{"formula": "monoclinic HfO2", "sg": "P21/c", "case": "interstitial B", "xc": "r2SCAN", "Bader charge of the B atom (defect charge -3) [e]": -0.72}